When Sb substituting for Sn (site 1 of 3) in HfSn3O8 (Cm) (1 in 9) is calculated with HSE06, the substitution energy E_sub is 2.2 eV. We ran r2SCAN+rVV10 on indium at the silicon position (In_Si) (site 1 of 2) in LaYSiO5 (#7) (1 in 4) and found that its substitution energy E_sub is 7.5 eV. We ran HSE06+D3(BJ) on arsenic at the phosphorus position (As_P) in Zr5P2S4 (#166) (1 in 6) (remark: doubtful: it includes the strain energy of another functional's geometry) and found that its substitution energy E_sub is 0.8 eV. When magnesium at the manganese position (Mg_Mn) in Mn2B (#140) (1 in 16) is calculated with PBEsol (remark: doubtful: the cells may be in different spin or electronic states, so their differences needn't come from the stated change), the substitution energy E_sub is 2.2 eV. We ran PBEsol on cadmium at the germanium position (Cd_Ge) in orthorhombic GeSe (1 in 16) (remark: doubtful: it includes the strain energy of another functional's geometry) and found that its substitution energy E_sub is 0.0 eV. When tin at the indium position (Sn_In) (11-fold site) in Pt2In3 (#164) (1 in 18) is calculated with mBEEF (remark: doubtful: it includes the strain energy of another functional's geometry), the substitution energy E_sub is 0.3 eV. We ran MS-B86bl on tellurium at the sulfur position (Te_S) in AgCd2TlS4 (#121) (1 in 16) (remark: doubtful: it includes the strain energy of another functional's geometry) and found that its substitution energy E_sub is 0.2 eV. We ran r2SCAN+rVV10 on aluminum at the iron position (Al_Fe) in BaLa2FeS5 (#140) (1 in 4) (remark: doubtful: it includes the strain energy of another functional's geometry) and found that its substitution energy E_sub is -1.5 eV. When In substituting for Cu in stannite Cu2ZnGeSe4 (I-42m) (1 in 10) is calculated with r2SCAN+rVV10, the substitution energy E_sub is 0.9 eV. We ran PET-OMat-S (machine-learned potential) on zinc at the aluminum position (Zn_Al) in Ni5Al2Ge (#12) (1 in 8) and found that its substitution energy E_sub is 0.6 eV. When aluminum at the silicon position (Al_Si) in Co7Si (#225) (1 in 4) is calculated with PBEsol, the substitution energy E_sub is 0.5 eV. When arsenic at the tin position (As_Sn) in antiperovskite Ca3SnO (1 in 8) is calculated with r2SCAN (remark: doubtful), the substitution energy E_sub is -0.4 eV. We ran r2SCAN on mercury at the gallium position (Hg_Ga) in chalcopyrite CuGaSe2 (#122) (1 in 8) and found that its substitution energy E_sub is 1.5 eV. We ran HSE06 on cobalt at the aluminum position (Co_Al) in B20 PdAl (1 in 16) and found that its substitution energy E_sub is 1.7 eV. When hafnium at the yttrium position (Hf_Y) (5-fold site) in Y5Co2Si (#69) (1 in 20) is calculated with optB88-vdW (remark: doubtful: it includes the strain energy of another functional's geometry), the substitution energy E_sub is 0.2 eV. We ran optB86b-vdW on Pb substituting for P (site 1 of 2) in CaP (P-62m) (1 in 18) (remark: doubtful: it includes the strain energy of another functional's geometry) and found that its substitution energy E_sub is 2.6 eV. We ran vdW-DF2 on gallium at the zinc position (Ga_Zn) in CoPtZn2 (#225) (1 in 16) (remark: doubtful: it includes the strain energy of another functional's geometry) and found that its substitution energy E_sub is -0.2 eV. When tin at the arsenic position (Sn_As) in TaNbCAs (#164) (1 in 8) is calculated with r2SCAN, the substitution energy E_sub is 1.9 eV. We ran PBEsol on Co substituting for Ru (13-fold site) in MoRu3Si2 (P4/mmm) (1 in 12) and found that its substitution energy E_sub is 0.3 eV. When fluorine at the carbon position (F_C) in Ti4ZnGeC2 (#187) (1 in 8) is calculated with SevenNet-0 (machine-learned potential), the substitution energy E_sub is -0.7 eV. We ran r2SCAN on germanium at the silicon position (Ge_Si) in Ir2Si (#62) (1 in 8) and found that its substitution energy E_sub is 1.2 eV. When cesium at the potassium position (Cs_K) in KIBr6 (#12) (1 in 4) is calculated with PBEsol, the substitution energy E_sub is -0.2 eV. When magnesium at the silver position (Mg_Ag) (next to 5 Ag and 7 Al) in Ag4Al5 (#12) (1 in 12) is calculated with PBEsol (remark: doubtful), the substitution energy E_sub is 0.1 eV. When selenium at the scandium position (Se_Sc) in wolframite-type ScTaO4 (#13) (1 in 4) is calculated with PBEsol, the substitution energy E_sub is 9.9 eV. When Ag substituting for Pt (4-fold site) in Sr2IrPt3Al4 (C222) (1 in 9) is calculated with MACE-MPA-0 (machine-learned potential), the substitution energy E_sub is 1.8 eV. When ruthenium at the iridium position (Ru_Ir) in TiFe2Ir (#216) (1 in 8) is calculated with SevenNet-l3i5 (machine-learned potential), the substitution energy E_sub is 0.8 eV. When selenium at the antimony position (Se_Sb) (site 2 of 2) in ordered Ga0.5Al0.5P0.5Sb0.5 (#6) (1 in 8) is calculated with HSE06 (remark: doubtful: it includes the strain energy of another functional's geometry), the substitution energy E_sub is 0.1 eV. We ran WC on calcium at the strontium position (Ca_Sr) (site 2 of 2) in Sr2GeS4 (#11) (1 in 8) (remark: doubtful: it includes the strain energy of another functional's geometry) and found that its substitution energy E_sub is 0.5 eV. We ran HSE06 on zirconium at the tantalum position (Zr_Ta) in Ta3Zn2N (#213) (1 in 12) (remark: doubtful: it includes the strain energy of another functional's geometry) and found that its substitution energy E_sub is -0.2 eV. We ran PBEsol on In substituting for Ge in La4GeAs2 (I-42d) (1 in 4) and found that its substitution energy E_sub is 1.3 eV. We ran PET-OMat-S+D3(BJ) (machine-learned potential) on antimony at the selenium position (Sb_Se) (3-fold site) in As2SSe2 (#12) (1 in 12) and found that its substitution energy E_sub is 0.9 eV. We ran r2SCAN+rVV10 on Sc substituting for Ni in Ni2SiO4 (Fd-3m) (1 in 16) and found that its substitution energy E_sub is -4.4 eV.